At the r²SCAN+rVV10, harmonic level, Sc3SbTe2 (space group R-3m) (element: Te) shows a lowest optical phonon at Γ (negative if imaginary) by r2SCAN of 98 cm⁻¹, a highest phonon at Γ without the LO shift by r2SCAN of 230 cm⁻¹, a lowest phonon among the waves that double the cell (negative if imaginary) by r2SCAN of 53 cm⁻¹, a most imaginary phonon (negative, or 0 if there is none) by r2SCAN of 0 cm⁻¹, a top of the phonon spectrum by r2SCAN of 230 cm⁻¹ and a mean phonon frequency by r2SCAN of 149 cm⁻¹. According to r²SCAN+rVV10, harmonic, Ni7SbAs2 (space group P6_3cm) (element: Sb) has a lowest optical phonon at Γ (negative if imaginary) by r2SCAN of 33 cm⁻¹, a highest phonon at Γ without the LO shift by r2SCAN of 310 cm⁻¹, a lowest phonon among the waves that double the cell (negative if imaginary) by r2SCAN of 22 cm⁻¹, a most imaginary phonon (negative, or 0 if there is none) by r2SCAN of 0 cm⁻¹, a top of the phonon spectrum by r2SCAN of 311 cm⁻¹ and a mean phonon frequency by r2SCAN of 169 cm⁻¹.